DFT results

Task: estimate the r2SCAN+SOC result for KNaSi7 [No. 156] (remark: doubtful: it includes the strain energy of another functional's geometry).
Answer: enthalpy of formation 0.26 eV atom⁻¹

Q: What does PBEsol give for ScNbO4 [P21] (remark: doubtful: it includes the strain energy of another functional's geometry)?
A: The enthalpy of formation is -3.15 eV atom⁻¹.

Q: What does r2SCAN+rVV10 give for CdSn2ZnO4 [P4mm]?
A: The enthalpy of formation is -1.26 eV atom⁻¹.

Q: What does PBEsol give for MgCdZnO3 [No. 164] (P-3m1 order with 33% unlike pairs)?
A: The enthalpy of formation is -1.73 eV atom⁻¹.

Q: What does SCAN give for ordered Cd0.2Hg0.8Te [No. 119] (remark: doubtful: it includes the strain energy of another functional's geometry)?
A: The enthalpy of formation is -0.20 eV atom⁻¹.

Q: What does PBE give for Li6MgF8 [Fm-3m]?
A: The enthalpy of formation is -3.11 eV atom⁻¹.

Task: estimate the MACE-MPA-0 (machine-learned potential) result for ordered Ga0.5In0.5P0.25Sb0.75 [No. 160].
Answer: enthalpy of formation -0.10 eV atom⁻¹

Task: estimate the PET-OMat-S (machine-learned potential) result for NiAg [No. 187].
Answer: enthalpy of formation 0.28 eV atom⁻¹

Task: estimate the SCAN result for ordered Si0.5Ge0.5 [No. 26].
Answer: enthalpy of formation 0.02 eV atom⁻¹

Task: estimate the LDA result for ordered Mg0.5Zn0.5SnO2 [No. 99] (remark: doubtful: it includes the strain energy of another functional's geometry).
Answer: enthalpy of formation -1.52 eV atom⁻¹

Q: What does WC give for AgLiSe [No. 123] (remark: doubtful: it includes the strain energy of another functional's geometry)?
A: The enthalpy of formation is -0.40 eV atom⁻¹.

Task: estimate the PBE result for MoCr2Pb6 [No. 21] (remark: not the ground state; doubtful).
Answer: enthalpy of formation 0.62 eV atom⁻¹